PBE gives Ti3Ni4Al (P4/mmm) an energy of formation of -0.46 eV/atom. r²SCAN predicts that LiCe2Cu2Si3 (#63) has an energy of formation of -0.57 eV/atom. r²SCAN gives LiN3 (#166) an energy of formation of -0.16 eV/atom. When LiN3 (C2/m) is measured, the formation enthalpy is 2.6 kcal/mol (298 K). PBE+D3 gives Li2Ca3 (R-3m) an energy of formation of 0.03 eV/atom. r²SCAN predicts that Rb4CoS4 (#114) has an energy of formation of -0.95 eV/atom. r²SCAN gives Fe2BO4 (#62) an energy of formation of -1.92 eV/atom. r²SCAN gives YAuAl (#189) (spin polarization neglected) an energy of formation of -0.87 eV/atom. r²SCAN predicts that La3NiGe5 (R32) has an energy of formation of -0.82 eV/atom. r²SCAN gives NpPt15Al4 (#83) an energy of formation of -0.73 eV/atom. r2SCAN+U gives Cs3MnCl4 (#166) an energy of formation of -1.87 eV/atom. r²SCAN predicts that Gd3MgRu2 (P4/mmm) has an energy of formation of -0.24 eV/atom. r²SCAN predicts that CsOsWO6 (Imma) has an energy of formation of -1.91 eV/atom. r²SCAN gives cubic Ba2BiTaO6 (Fm-3m) an energy of formation of -2.75 eV/atom. r²SCAN gives LiLaRh4B4 (#22) an energy of formation of -0.61 eV/atom. PBE predicts that CrF2 (#12) has an energy of formation of -2.22 eV/atom. Experimentally, CrF2 (P21/c) has a formation enthalpy of -778 kJ/mol, or -2.69 eV/atom (298 K). r2SCAN+rVV10 predicts that NaAlSe2 (#140) has an energy of formation of -1.20 eV/atom.